According to HSE06+BSE, ZrSnSi2O7 in C2 has a refractive index at 589 nm including excitonic effects of 2.175.
According to HSE06+BSE, Sb2ScAlO6 in R3m has a refractive index at 589 nm including excitonic effects of 2.343.